Simulation summary

With harmonic transition-state theory on r²SCAN+rVV10//rev-vdW-DF2, we obtain for SiFI* dissociation to SiF* + I* on Ni-terminated δ-Ni2Si(100) (cell axes ordered b < a < c) (remark: the same calculation in rev-vdW-DF2 missed its lab check on barriers; an adsorbate has partly split; the saddle is mainly another motion than the bond's breaking) a log10 of the rate constant of the forward reaction in s⁻¹ at 200 °C of 9.7, a log10 of the rate constant of the forward reaction in s⁻¹ at 300 °C of 10.1 and a log10 of the rate constant of the forward reaction in s⁻¹ at 400 °C of 10.5.

Calculations on the reaction MoI2* → MoI* + I* on Mo(110) with harmonic transition-state theory on r²SCAN+rVV10//rev-vdW-DF2 (remark: the same calculation in rev-vdW-DF2 missed its lab check on barriers; a bond is so stretched that an adsorbate may be little more than its pieces) yield a log10 of the rate constant of the forward reaction in s⁻¹ at 200 °C of 7.7, a log10 of the rate constant of the forward reaction in s⁻¹ at 300 °C of 8.4 and a log10 of the rate constant of the forward reaction in s⁻¹ at 400 °C of 9.0.

With harmonic transition-state theory on optB88-vdW//rev-vdW-DF2, we obtain for the surface reaction Ru(CH2CHCH2)2_ads → Ru(CH2CHCH2)(CH2CHCH)_ads + H_ads on single-crystal Ru(0001) (remark: the same calculation in rev-vdW-DF2 missed its lab check on barriers; the barrier may be far too high, as the path may not begin at the reactant's lowest pose) a log10 of the rate constant of the forward reaction in s⁻¹ at 200 °C of 9.7, a log10 of the rate constant of the forward reaction in s⁻¹ at 300 °C of 10.4, a log10 of the rate constant of the forward reaction in s⁻¹ at 400 °C of 10.8 and a log10 k_b (s⁻¹ per site, unit coverages) at 300 °C of 4.8.

With harmonic transition-state theory on r²SCAN+rVV10//rev-vdW-DF2, we obtain for the reaction CHCHCC(C)O* → CCHCC(C)O* + H* on Ir(211) (remark: the same calculation in rev-vdW-DF2 missed its lab check on barriers) a log10 of the rate constant of the forward reaction in s⁻¹ at 200 °C of 5.8, a log10 of the rate constant of the forward reaction in s⁻¹ at 300 °C of 7.1, a log10 of the rate constant of the forward reaction in s⁻¹ at 400 °C of 8.0 and a log10 k_b (s⁻¹ per site, unit coverages) at 300 °C of 4.9.

Calculations on the reaction CH2C(CH2)N* → CH2CN* + CH2* on Ni/Si-terminated NiSi(111) with harmonic transition-state theory on r²SCAN+rVV10//rev-vdW-DF2 (remark: the same calculation in rev-vdW-DF2 missed its lab check on barriers; the surface itself rearranges) yield a log10 of the rate constant of the forward reaction in s⁻¹ at 200 °C of -8.4, a log10 of the rate constant of the forward reaction in s⁻¹ at 300 °C of -4.6, a log10 of the rate constant of the forward reaction in s⁻¹ at 400 °C of -1.9 and a log10 k_b (s⁻¹ per site, unit coverages) at 300 °C of -2.6.

Calculations on the WO2Cl2* + SiCl3* → WO2Cl* + SiCl4* step on the (112) surface of tetragonal WSi2 with Si termination with harmonic transition-state theory on RPBE//rev-vdW-DF2 (remark: a lower path, on which other bonds change too, may exist; a much lower path may exist; further bonds break past the saddle) yield a base-10 logarithm of the per-site forward rate constant in s⁻¹ at 200 °C and unit coverages of -2.8, a base-10 logarithm of the per-site forward rate constant in s⁻¹ at 300 °C and unit coverages of 0.1, a base-10 logarithm of the per-site forward rate constant in s⁻¹ at 400 °C and unit coverages of 2.1 and a log10 k_b (s⁻¹ per site, unit coverages) at 300 °C of 2.8.

With harmonic transition-state theory on optB88-vdW//rev-vdW-DF2, we obtain for Hf(NH2)Cl2(a) → HfCl2(a) + NH2(a), HfN(100), Hf/N termination (remark: the same calculation in rev-vdW-DF2 missed its lab check on barriers) a log10 of the rate constant of the forward reaction in s⁻¹ at 200 °C of 3.5, a log10 of the rate constant of the forward reaction in s⁻¹ at 300 °C of 5.2 and a log10 of the rate constant of the forward reaction in s⁻¹ at 400 °C of 6.3.

With harmonic transition-state theory on rev-vdW-DF2, we obtain for the reaction MoO2(NH3)* → MoO(NH3)* + O* on Mo/N-terminated β-Mo2N(001) (remark: this method missed its lab check on barriers) a log10 of the rate constant of the forward reaction in s⁻¹ at 200 °C of -3.1, a log10 of the rate constant of the forward reaction in s⁻¹ at 300 °C of -0.4, a log10 of the rate constant of the forward reaction in s⁻¹ at 400 °C of 1.5 and a log10 k_b (s⁻¹ per site, unit coverages) at 300 °C of 10.2.

With harmonic transition-state theory on RPBE//rev-vdW-DF2, we obtain for *AlFI3 → *AlI3 + *F on the Al/Ir-terminated IrAl(110) facet (remark: a bond is so stretched that an adsorbate may be little more than its pieces; the barrier may be far too high, as the path may not begin at the reactant's lowest pose; only an estimate, as no saddle converged) a log10 of the rate constant of the forward reaction in s⁻¹ at 200 °C of -5.9, a log10 of the rate constant of the forward reaction in s⁻¹ at 300 °C of -2.7 and a log10 of the rate constant of the forward reaction in s⁻¹ at 400 °C of -0.4.

Calculations on the elementary step AlBr2Cl* → AlBr2* + Cl* on the Al-terminated (110) surface of γ-TiAl with harmonic transition-state theory on RPBE//rev-vdW-DF2 yield a log10 of the rate constant of the forward reaction in s⁻¹ at 200 °C of 10.9, a log10 of the rate constant of the forward reaction in s⁻¹ at 300 °C of 11.2, a log10 of the rate constant of the forward reaction in s⁻¹ at 400 °C of 11.5, a log10 k_b (s⁻¹ per site, unit coverages) at 300 °C of 11.3 and a log10 of the reaction probability per gas-surface collision at 300 °C of 0.0.

With harmonic transition-state theory on rev-vdW-DF2, we obtain for the reaction CH3C(CH3)NH2* → CH3C(CH2)NH2* + H* on Rh(111) (remark: this method missed its lab check on barriers) a log10 of the rate constant of the forward reaction in s⁻¹ at 200 °C of 8.1, a log10 of the rate constant of the forward reaction in s⁻¹ at 300 °C of 9.0, a log10 of the rate constant of the forward reaction in s⁻¹ at 400 °C of 9.6 and a log10 k_b (s⁻¹ per site, unit coverages) at 300 °C of 6.2.

With harmonic transition-state theory on optB88-vdW//rev-vdW-DF2, we obtain for PF3_ads → PF2_ads + F_ads on aluminum-terminated RuAl(100) (remark: the same calculation in rev-vdW-DF2 missed its lab check on barriers; an adsorbate has partly split; the saddle has no imaginary mode on a rigid slab) a log10 of the rate constant of the forward reaction in s⁻¹ at 200 °C of 12.2, a log10 of the rate constant of the forward reaction in s⁻¹ at 300 °C of 12.2 and a log10 of the rate constant of the forward reaction in s⁻¹ at 400 °C of 12.2.